Computed values

Nb6FeSn (space group Pm-3), Al substituting for Sn, 1 in 4 by r2SCAN meta-GGA -> mean density of states in a window of roughly ±0.4 eV centred on EF 0.927 states/eV per atom
barium silver oxide (Ba2AgO4) (space group I4/mmm), (001) surface, thickness t = 19.3 Å by DFT (PBEsol) -> theoretical band-gap energy 0.0 eV
Ag4Ca2Ba2Te3SF4 (space group I4mm) by DD-r2SCANH -> theoretical band-gap energy 2.4 eV
Y5CS5 (space group C2/m), (100) surface, 17.2 Å film by HSE12 (remark: doubtful: it includes the strain energy of another functional's geometry) -> E_surf 1.4 J/m2
Nb4GeC2Sb (space group P-6m2) by vdW-DF2 -> mean density of states in a window of roughly ±0.2 eV centred on EF 0.535 states/eV per atom
Ba4GeBr4 (space group C2/m), neutral Ba vacancy (next to 4 Br and 2 Ge), 27-atom cell by PBE0-1/3 (remark: doubtful) -> theoretical largest spacing between adjacent energy levels near the Fermi level 1.643 eV, theoretical energy separation between the highest filled and lowest empty states 1.643 eV
LaYBC2 (space group I4mm) by DFT-LDA (remark: doubtful: it includes the strain energy of another functional's geometry) -> formation energy per atom -0.3 eV/atom
hafnium nickel silicide (Hf3Ni4Si4) (space group Immm), neutral vacant Ni site, 33-atom simulation cell by HSE06 hybrid DFT -> mean density of states in a window of roughly ±0.4 eV centred on EF 0.266 states/eV per atom
platinum palladium arsenide (PtPd8As2) (space group C2/m), (110) surface, thickness t = 3.8 Å by DFT (PBEsol) -> E_surf 1.5 J/m2
NbS3-I, Cr substituting for Nb (site 1 of 2), site fraction 1/8 by HSE06 hybrid DFT (remark: doubtful: it includes the strain energy of another functional's geometry) -> substitution energy 1.7 eV
titanium tin oxide (Ti5Sn3O) (space group P6_3/mcm), neutral Sn-on-Ti antisite defect (8-fold site), 36-atom simulation cell by DFT (PBEsol) -> mean density of states in a window of roughly ±0.4 eV centred on EF 0.699 states/eV per atom
europium cadmium antimonide (EuCd2Sb2) (space group P-3m1) by DFT (PBEsol) (remark: doubtful) -> mean density of states in a window of roughly ±0.2 eV centred on EF 0.514 states/eV per atom